DFT results

## Ti2AuAl3 (R-3m), Mössbauer hyperfine parameters of 197Au
r²SCAN results
Au Mössbauer ΔEQ: 0.75 mm/s
EFG Vzz (Au): 7.03 ×10²¹ V/m²
EFG asymmetry parameter η at the Au site: 0.00